CaPbTeBr2 [P2/m] by r2SCAN+rVV10 → average electron effective mass 0.35 m_e
Ge$_6$SeS$_5$ [Cm, monoclinic] by rVV10 (remark: doubtful: it relaxed to a cell whose proportions differ from the given one's by over 8%) → average electron effective mass 0.31 m_e
SrAc$_2$S$_2$H$_4$ [I4/mmm, tetragonal] by PBEsol+D3(BJ)+SOC → average electron effective mass 0.76 m_e
ScAg$_2$GaS$_4$ (scandium silver gallium sulfide) [I$\bar{4}$, tetragonal] by MS-B86bl → average electron effective mass 1.00 m_e